{"compound": "α-cristobalite SiO2(101) with an F coverage of 4.9 nm⁻²", "system": "etch step (*O)3SiF + CF3(g) → (*O)2SiF• + *OCF3 (CF3• breaking the Si-O back bond, from the O side), 1.63 nm² surface cell", "method": "ωB97M-V//r²SCAN+rVV10", "remark": "not checked against measurements", "ΔE_ads before reaction (negative if bound) [eV]": -0.20, "ΔE (separated reactants → product, best site) [eV]": 1.58}
{"compound": "Si(110) with H termination away from the reaction site", "system": "reaction PH3(g) → PH2* + H* (dissociative adsorption) at two top atoms that surface each other across a trough (bare Si and bare Si), 1.25 nm² surface cell", "method": "r²SCAN+rVV10", "remark": "not checked against measurements", "adsorption energy of the reactant before it reacts (negative values mean binding) [eV]": -0.97, "reaction energy relative to the separated reactants [eV]": -2.50}
{"compound": "β2 phase of the otherwise clean GaAs(001)-(2×4) surface", "system": "reaction H2(g) + Cl* → H* + HCl(g) (exchange with a surface group; the molecule's H atom bonds to the surface group's Cl atom, and the rest of the molecule stays on the surface) at a surface Ga atom at the trench's edge, H on an adjacent As, 2.55 nm² surface cell", "method": "ωB97M-V//r²SCAN+rVV10", "remark": "not checked against measurements", "adsorption energy of the reactant before it reacts (negative values mean binding) [eV]": -0.15, "reaction energy after desorption of the gaseous product, relative to the separated reactants [eV]": 1.07, "reaction energy ΔE, separated reactants → adsorbed products (before desorption) [eV]": 0.61, "energy of desorption of the gaseous product [eV]": 0.45}
{"compound": "H-passivated Ge(100)-(2×1), each dimer atom bonded to one H", "system": "reaction Ge-H* + Sn(NMe2)4 → Ge-Sn(NMe2)3* + HNMe2 (ligand exchange on a hydrogen-ended surface), 1.28 nm² surface cell", "method": "RPBE//r²SCAN+rVV10", "remark": "not checked against measurements", "adsorption energy of the reactant before it reacts (negative values mean binding) [eV]": 0.68, "reaction energy after desorption of the gaseous product, relative to the separated reactants [eV]": -0.54, "reaction energy ΔE, separated reactants → adsorbed products (before desorption) [eV]": 0.25, "energy of desorption of the gaseous product [eV]": -0.79}
{"compound": "bare monoclinic HfO2(-111)", "system": "etch step PF3(g) → F (on 1 Hf) + PF2 (on 2 Hf and 1 O) (PF3 breaking its P-F bond), 1.31 nm² cell", "method": "r²SCAN+rVV10", "remark": "not checked against measurements; the path starts from an adduct", "ΔE_ads before reaction (negative if bound) [eV]": -1.49}
{"compound": "otherwise H-covered Si0.75Ge0.25(001)-2×1, strained to the lattice of Si (−1.0%)", "system": "reaction SiHCl3(g) → SiHCl2* + Cl* (dissociative adsorption) at the two atoms of one dimer (bare Si and bare Si), 2.36 nm² cell", "method": "rev-vdW-DF2//r²SCAN+rVV10", "remark": "not checked against measurements; one random arrangement of the alloy", "adsorption energy of the reactant before it reacts (negative values mean binding) [eV]": -0.35, "reaction energy relative to the separated reactants [eV]": -2.22}
{"compound": "AlF3/α-AlF3(01-12) with one AlF3 unit added", "system": "ligand transfer F* + HCOOH → HCOO* + HF, which hands HCOO to the added Al atom (originally bonded to 5 F), 1.92 nm² surface cell", "method": "ωB97M-V//r²SCAN+rVV10", "remark": "not checked against measurements", "ΔE_ads before reaction (negative if bound) [eV]": -2.09, "reaction energy before product desorption, relative to the separated reactants [eV]": -0.96, "reaction energy from the separated reactants to the separated products, in the surface's lowest form found [eV]": -0.28}
{"compound": "otherwise H-covered Si(001)-2×1, with one Ge atom in the nearest like top site that isn't bonded to the site", "system": "reaction Si2H6(g) → SiH3* + SiH3* (dissociative adsorption) at the two atoms of one dimer (bare Si and bare Si), 2.36 nm² cell", "method": "r²SCAN+rVV10", "remark": "not checked against measurements", "adsorption energy of the reactant before it reacts (negative values mean binding) [eV]": -0.42, "reaction energy relative to the separated reactants [eV]": -2.69}
{"compound": "clean AlN (10-10) facet", "system": "reaction Mg(C5H5)2(g) → MgC5H5* + C5H5* (dissociative adsorption; MgC5H5 goes to the N atom and C5H5 to the Al atom) at two bonded surface atoms (bare Al and bare N), 1.23 nm² surface cell", "method": "ωB97M-V//r²SCAN+rVV10", "remark": "not checked against measurements; crowded by its periodic images", "adsorption energy of the reactant before it reacts (negative values mean binding) [eV]": -3.60}
{"compound": "β-ZrF4(100) with one added ZrF4 unit", "system": "ligand transfer F* + HCl → Cl* + HF, which hands Cl to the added Zr atom (originally bonded to 6 F), 1.54 nm² cell", "method": "RPBE//r²SCAN+rVV10", "remark": "not checked against measurements", "ΔE_ads before reaction (negative if bound) [eV]": -0.07, "ΔE_r from isolated reactants to desorbed products [eV]": 0.45, "reaction energy before product desorption, relative to the separated reactants [eV]": 0.11, "ΔE_des of the gaseous product [eV]": 0.34}
{"compound": "MgO(100) surface, no adsorbates or surface termination groups", "system": "reaction Hf(NMe2)4 → Hf(NMe2)3* + NMe2* (dissociative adsorption), 1.41 nm² surface cell", "method": "ωB97M-V//r²SCAN+rVV10", "remark": "not checked against measurements", "adsorption energy of the reactant before it reacts (negative values mean binding) [eV]": -2.02}
{"compound": "4H-SiC(000-1) with bilayer-height steps and H termination away from the reaction site", "system": "reaction SiCl2(g) → SiCl2* (addition to dangling bonds; the Si atom bridges the two sites) at an atom of a step's edge and a top atom bonded to it (bare Si and bare C), 2.62 nm² surface cell", "method": "rev-vdW-DF2//r²SCAN+rVV10", "remark": "not checked against measurements; one of the step's bonds has already formed", "adsorption energy of the reactant before it reacts (negative values mean binding) [eV]": -1.68}
{"compound": "HfF4(100)", "system": "ligand transfer F* + SiHCl(CH3)2 → Cl* + SiHF(CH3)2, which hands Cl to a top Hf atom (originally bonded to 6 F), 1.52 nm² cell", "method": "rev-vdW-DF2//r²SCAN+rVV10", "remark": "not checked against measurements", "ΔE_ads before reaction (negative if bound) [eV]": -0.79, "ΔE_r from isolated reactants to desorbed products [eV]": -0.11, "reaction energy before product desorption, relative to the separated reactants [eV]": -0.76, "ΔE_des of the gaseous product [eV]": 0.65}
{"compound": "otherwise H-covered Ge(001)-2×1", "system": "reaction SiH4(g) → SiH3* + H* (dissociative adsorption; SiH3 goes to the Ge atom and H to the Sn atom) at the two atoms of one dimer (bare Ge and bare Sn), 2.56 nm² cell", "method": "HSE06-D3(BJ)//r²SCAN+rVV10", "remark": "not checked against measurements", "adsorption energy of the reactant before it reacts (negative values mean binding) [eV]": -0.40, "reaction energy relative to the separated reactants [eV]": -1.44}
{"compound": "monolayer MoS2, with one top S in 16 missing", "system": "etch step CCl4(g) → CCl3 (near the surface, with no covalent bond to it) + Cl (on 3 Mo) (CCl4 breaking its C-Cl bond), 1.40 nm² surface cell", "method": "r²SCAN+rVV10", "remark": "not checked against measurements", "ΔE_ads before reaction (negative if bound) [eV]": -0.40}
{"compound": "clean Si(001)-2×1, with one Sb atom in the nearest like top site that isn't bonded to the site", "system": "reaction SiH3CH3(g) → SiH2CH3* + H* (dissociative adsorption) at the two atoms of one dimer (bare Si and bare Si), 2.36 nm² cell", "method": "r²SCAN+rVV10", "remark": "not checked against measurements", "adsorption energy of the reactant before it reacts (negative values mean binding) [eV]": -0.54, "reaction energy relative to the separated reactants [eV]": -2.44}